[HSEsol] Sr2TiFeO6 (P4/mmm), keeping the Sr2RuFeO6 lattice: largest on-site spin moment = 3.464 μ_B